Computed values

Compound; Case; Functional; Remark; Result
a-InGaZnO4 (cooling rate 3 K/ps); "O atom (bonded to 2 In, 1 Ga and 1 Zn; 3.84 Å from the defect) at interstitial H (charge -1; as H on metal; nearest metals Zn at 1.6 Å, Zn at 1.8 Å, Ga at 2.8 Å, Ga at 3.0 Å and In at 3.1 Å)"; HSE06 on r²SCAN geometries; "such values missed their lab check; a learned potential made the glass; usually not the lowest form at this charge"; C_Q(¹⁷O) -3.13 MHz
amorphous indium gallium zinc oxide with an atomic ratio of In:Ga:Zn = 5:1:6; O atom (bonded to 2 In and 2 Zn at 1.93 to 2.32 Å), no defects, quench #4; r2SCAN; "such values missed their lab check; a learned potential made the glass"; "C_Q(¹⁷O) 2.80 MHz; EFG tensor asymmetry 0.79"
amorphous indium gallium zinc oxide with an atomic ratio of In:Ga:Zn = 2:3:1; O atom (bonded to 2 Ga and 2 Zn at 1.90 to 2.15 Å), no defects, quench #2; r²SCAN with semicore states; "such values missed their lab check; a learned potential made the glass"; C_Q(¹⁷O) -2.33 MHz
amorphous indium gallium zinc oxide with an atomic ratio of In:Ga:Zn = 1:1:4; O atom (bonded to 1 In, 1 Ga and 1 Zn at 1.83 to 2.22 Å), no defects, quench #4; LAK on r²SCAN geometries; "such values missed their lab check; a learned potential made the glass"; C_Q(¹⁷O) 4.50 MHz
amorphous In-Ga-Zn oxide (In:Ga:Zn = 2:2:1); O atom (bonded to 2 Ga and 1 Zn at 1.83 to 1.90 Å), defect-free, quenched sample 5; LAK on r²SCAN geometries; "such values missed their lab check; a learned potential made the glass"; C_Q(¹⁷O) 5.45 MHz
amorphous indium gallium zinc oxide with an atomic ratio of In:Ga:Zn = 2:1:1; O atom (bonded to 2 In and 1 Ga at 1.93 to 2.07 Å), no defects, quench #1; HSE06 on r²SCAN geometries; "such values missed their lab check; a learned potential made the glass"; C_Q(¹⁷O) 5.12 MHz
amorphous indium gallium zinc oxide with an atomic ratio of In:Ga:Zn = 1:2:1; "O atom (neighbours Ga at 1.79 Å (which has 4 O), Zn at 1.92 Å (4 O), In at 2.13 Å (5 O); 2.84 Å from the defect) at an O vacancy holding one H (charge +1; as H on metal; the missing O was bonded to 2 In and 1 Ga; nearest metals In at 2.0 Å, In at 2.1 Å, Ga at 3.0 Å, In at 3.3 Å and Zn at 3.3 Å)"; r2SCAN; "such values missed their lab check; a learned potential made the glass"; "C_Q(¹⁷O) 5.63 MHz; EFG tensor asymmetry 0.21"
amorphous Ga2O3; O atom (bonded to 3 Ga at 1.85 to 2.00 Å) (the higher in coupling of 2 such), defect-free, quenched sample 3; r2SCAN; "such values missed their lab check; a learned potential made the glass"; "C_Q(¹⁷O) 5.95 MHz; EFG tensor asymmetry 0.46"